La2O3 with an amorphous structure, reaction La-O + CH3OH → La-OCH3 + H-O of one molecule with one La-O bond, representative La–O bond of 2.48 Å, attacked La 7-coordinated by O, leaving O bonded to 4 La at 93°, 98° and 103° to the bond, product state / r2SCAN+rVV10 (remark: a learned potential made the glass; other bonds change too; the molecule falls apart with no barrier; the attacked bond doesn't fully break) / distance from the attacked La to the leaving O: 2.69 Å / distance from the attacked La to the molecule's O: 2.79 Å / distance from the molecule's O to the transferred H: 1.75 Å / distance from the leaving O to the transferred H: 0.98 Å